DFT results

## La2NiCuGe4 [Amm2], (100) surface, ending in LaNiGe2 over LaCuGe2 and, on the other side, ending in LaCuGe2 over LaNiGe2
r²SCAN results
average surface energy: 1.06 J/m2
mean direction-averaged surface stress (tensile positive): 1.9 N/m

## ordered Ba2SiTe2.5Se1.5 [P1, No. 1], (1 0 0) surface, terminated by Se (out of TeSe), with Ba2SiTe2 and 2 Se beneath and, on the other side, terminated by Te (out of TeSe), with Ba2SiTe2 beneath
r²SCAN+rVV10 results
average surface energy: 0.40 J/m2
mean direction-averaged surface stress (tensile positive): 0.2 N/m

## Cu2BeGeSe4 [I-42m, No. 121], (1 1 0) surface, Se-terminated, with 2 Cu beneath and, on the other side, BeGeSe2-terminated, with Se beneath
r²SCAN results
average surface energy: 0.45 J/m2
mean direction-averaged surface stress (tensile positive): 0.8 N/m

## Cr4Al11 [P-1, No. 2], (1 0 0) surface, Al-terminated, with Al and 2 Al beneath and, on the other side, Al-terminated, with 2 Al beneath
r²SCAN results
average surface energy: 1.44 J/m2
mean direction-averaged surface stress (tensile positive): 0.6 N/m

## Ag2MgInF7 weberite, (1 1 0) surface, terminated by half a layer of F, with F and 2 F beneath
r²SCAN results
average surface energy: 0.54 J/m2
energy of occupied surface states above the valence band maximum: 0.29 eV
mean direction-averaged surface stress (tensile positive): 1.1 N/m

## Sr2GaSi3 [Pmm2, No. 25], (1 1 1) surface, terminated by 2 Si, with 2 Sr beneath and, on the other side, GaSi-terminated, with 2 Sr beneath
r²SCAN results
average surface energy: 0.55 J/m2
mean direction-averaged surface stress (tensile positive): 1.0 N/m

## BaPtSi3 [I4mm, No. 107], (1 0 1) surface, Si-terminated, with Pt beneath and, on the other side, Ba-terminated, with Si beneath
r²SCAN results
average surface energy: 1.08 J/m2
mean direction-averaged surface stress (tensile positive): 2.0 N/m

## Cu2HgSiSe2S2 [C2, No. 5], (1 1 0) surface, terminated by half a layer of Hg, with Se beneath and, on the other side, terminated by half a layer of Hg, with S beneath
r²SCAN results
average surface energy: 0.40 J/m2
mean direction-averaged surface stress (tensile positive): -0.3 N/m